| compound | case | functional | W-O WBO (bond to leaving group) |
|---|---|---|---|
| first TS of W-O cleavage (WO3 cluster model WO2(OH)-OWO2OH, etching species Cl⁻, aqueous) | 3 further explicit waters, etchant at 1 mol/L, a path on which the metal first binds the new group; at this point: W-Cl forms | ωB97M-V/SMD//B3LYP-D4 | 0.95 |